At the HISS level, the (100) facet of tetragonal Cs2AuMnBr6 [I4/mmm, No. 139] (d_slab = 15.4 Å) (remark: doubtful: it includes the strain energy of another functional's geometry) shows a γ_surf of 0.1 J/m².
At the vdW-DF2 level, the (11-20) facet of rhombohedral Ge4C [R-3m, No. 166] (d_slab = 7.4 Å) (remark: doubtful: it includes the strain energy of another functional's geometry) shows a γ_surf of 0.4 J/m².
At the DFT-HSE06 level, the (110) facet of tetragonal RuNiCuAl2 [I4mm, No. 107] (d_slab = 6.3 Å) (remark: doubtful: it includes the strain energy of another functional's geometry) shows a γ_surf of 2.0 J/m².
At the DFT (LDA) level, the (001) surface of MgIrO4 [P21/c] (10.0 Å film) (remark: doubtful: it includes the strain energy of another functional's geometry) shows a γ_surf of 1.8 J/m².